[DFT-r2SCAN] Al2OY4, slab model of the (100) surface, thickness: approx. 11 Å, indexing: ordered cell: theoretical bandgap = 0.00 eV